Calculated properties

wolframite nickel tungstate, (010) face by the study of adsorption in HSE06 (starting from r²SCAN's structures) -> adsorption energy of H2O by HSE06 -0.80 eV, adsorption energy of NH3 by HSE06 -0.99 eV, adsorption energy of H2O less that of NH3 by HSE06 0.18 eV
LiVMoO6 (P-1, #2) by r²SCAN -> net magnetic moment 0.00 μB per atom
Ni3Pt13 (Amm2, #38) by r²SCAN -> net magnetic moment 0.43 μB per atom
Rb7Ce3GdMnS12 (C2, #5) by r²SCAN+rVV10 (remark: the magnetic order is undecided) -> largest atomic moment 6.98 μB, magnetisation 0.21 T, lead of parallel spins over the best other order 0.0 meV per magnetic atom
Mn2Fe3 (C2/c), (11-3) surface by r²SCAN -> surface energy 1.85 J/m²
FeCo5Ge2 (P4/mmm, #123) by r²SCAN -> net magnetic moment 1.26 μB per atom
TiNiCu2 (I4/mmm), (112) surface, no spin by r²SCAN -> work function 4.74 eV
Aurivillius-phase barium bismuth titanate (Cmc2_1, #36), elements: metals by r²SCAN+U -> energy of the cheapest swap of two unlike atoms 0.13 eV